compound; space group; method; computed minimum vertical band gap in the presence of SOC [eV]
SrBiCuS3; Cmcm; r2SCAN meta-GGA; 1.06
CaGaSbO5; C2/c; r2SCAN meta-GGA; 3.25
RbPaBi2; R-3m; r2SCAN+rVV10; 0.63
CaSn2P2; P6_3/mmc; r2SCAN+rVV10; 1.40